* GaInMgTe4 (I-4, #82): r2SCAN+rVV10 and r2SCAN (remark: signs depend on the cell's orientation) piezoelectric strain constant d14 4.3 pC/N, piezoelectric strain constant d15 1.8 pC/N, piezoelectric strain constant d31 -0.4 pC/N, piezoelectric strain constant d36 5.3 pC/N
* Al3CuSe5 (P1, #1): r²SCAN (remark: signs depend on the cell's orientation) piezoelectric strain constant d11 -1.0 pC/N, piezoelectric strain constant d12 0.5 pC/N, piezoelectric strain constant d13 0.5 pC/N, piezoelectric strain constant d14 -2.1 pC/N, piezoelectric strain constant d15 -0.2 pC/N, piezoelectric strain constant d16 0.4 pC/N
* N12P6SZn4 (I-43m, #217): r²SCAN (remark: signs depend on the cell's orientation) piezoelectric strain constant d14 1.1 pC/N
* Ge3Se2Te (P3m1, #156): r2SCAN+rVV10 and r2SCAN (remark: signs depend on the cell's orientation) piezoelectric strain constant d15 147 pC/N, piezoelectric strain constant d22 56.0 pC/N, piezoelectric strain constant d31 -14.7 pC/N, piezoelectric strain constant d33 76.2 pC/N
* B5H2InO10 (C2, #5): r²SCAN (remark: signs depend on the cell's orientation) piezoelectric strain constant d34 -0.4 pC/N, piezoelectric strain constant d36 -1.5 pC/N
* NiIn2GeO6 (R3): r2SCAN+U and HSE06 (remark: signs depend on the cell's orientation) piezoelectric strain constant d11 -0.6 pC/N, piezoelectric strain constant d14 1.6 pC/N, piezoelectric strain constant d15 -2.5 pC/N, piezoelectric strain constant d22 0.2 pC/N, piezoelectric strain constant d31 0.6 pC/N, piezoelectric strain constant d33 -8.1 pC/N
* AgBaF6Pd (P1, #1): r2SCAN and HSE06 (remark: signs depend on the cell's orientation) piezoelectric strain constant d11 2.5 pC/N, piezoelectric strain constant d12 -3.9 pC/N, piezoelectric strain constant d13 -1.9 pC/N, piezoelectric strain constant d14 0.9 pC/N, piezoelectric strain constant d15 2.7 pC/N, piezoelectric strain constant d16 5.2 pC/N
* MgO3Zn2 (Cc, #9): r²SCAN (remark: signs depend on the cell's orientation) piezoelectric strain constant d31 3.2 pC/N, piezoelectric strain constant d32 3.2 pC/N, piezoelectric strain constant d33 -6.3 pC/N, piezoelectric strain constant d35 0.1 pC/N
* C13H14Cl2CoN2 (Imm2, #44): r2SCAN+rVV10 and HSE06 (remark: signs depend on the cell's orientation) piezoelectric strain constant d15 2.0 pC/N, piezoelectric strain constant d24 9.6 pC/N, piezoelectric strain constant d31 1.2 pC/N, piezoelectric strain constant d32 -1.6 pC/N, piezoelectric strain constant d33 5.3 pC/N
* FeLaMgO6Sn (Pc, #7): r2SCAN+U and HSE06 (remark: signs depend on the cell's orientation) piezoelectric strain constant d11 3.5 pC/N, piezoelectric strain constant d12 -1.4 pC/N, piezoelectric strain constant d13 -3.2 pC/N, piezoelectric strain constant d15 -1.6 pC/N, piezoelectric strain constant d24 -2.3 pC/N, piezoelectric strain constant d26 -3.5 pC/N
* FeGeRuTi (F-43m, #216): r²SCAN (remark: signs depend on the cell's orientation) piezoelectric strain constant d14 0.8 pC/N
* BaGe4O9 (P321, #150): r²SCAN (remark: signs depend on the cell's orientation) piezoelectric strain constant d11 -1.3 pC/N, piezoelectric strain constant d14 0.9 pC/N
* B2O5Pb2 (P1, #1): r²SCAN (remark: signs depend on the cell's orientation) piezoelectric strain constant d31 -0.9 pC/N, piezoelectric strain constant d32 -3.2 pC/N, piezoelectric strain constant d33 0.5 pC/N, piezoelectric strain constant d34 7.2 pC/N, piezoelectric strain constant d35 -0.8 pC/N, piezoelectric strain constant d36 -4.6 pC/N
* F12MgSb2 (C2, #5): r2SCAN+rVV10 and r2SCAN (remark: signs depend on the cell's orientation) piezoelectric strain constant d34 -0.9 pC/N, piezoelectric strain constant d36 0.5 pC/N
* GaInS3TeZn (P1, #1): r2SCAN+rVV10 and r2SCAN (remark: signs depend on the cell's orientation) piezoelectric strain constant d21 0.7 pC/N, piezoelectric strain constant d22 0.5 pC/N, piezoelectric strain constant d23 -0.6 pC/N, piezoelectric strain constant d24 -3.2 pC/N, piezoelectric strain constant d25 -5.0 pC/N, piezoelectric strain constant d26 1.2 pC/N
* CdIn2Se4 (I-42m): r2SCAN+rVV10 and r2SCAN (remark: signs depend on the cell's orientation) piezoelectric strain constant d14 -11.0 pC/N, piezoelectric strain constant d36 -8.5 pC/N